Calculated properties

Task: estimate the r2SCAN+rVV10 result for orthorhombic PdS2 (Pbca, orthorhombic).
Answer: density 4.95 g/cm³, energy above competing phases -31 meV/atom and cohesive energy 3.86 eV/atom
Experiment gives PdS2 (Pbca) a density of 4.91 g/cm³.

Q: What does r2SCAN give for La6Ir3Pt (P21/m)?
A: The density is 9.13 g/cm³, the energy above competing phases is 3 meV/atom, the cohesive energy is 5.90 eV/atom and the states at Fermi level is 0.63 per eV per atom.

Task: estimate the r2SCAN+rVV10 result for AcTe (Fm-3m, cubic).
Answer: density 7.94 g/cm³, energy above competing phases -109 meV/atom, cohesive energy 4.94 eV/atom and states at Fermi level 0.62 per eV per atom

Task: estimate the r2SCAN result for BaCuN (C2/c, monoclinic).
Answer: density 5.76 g/cm³, energy above competing phases -37 meV/atom, cohesive energy 4.06 eV/atom and states at Fermi level 0.02 per eV per atom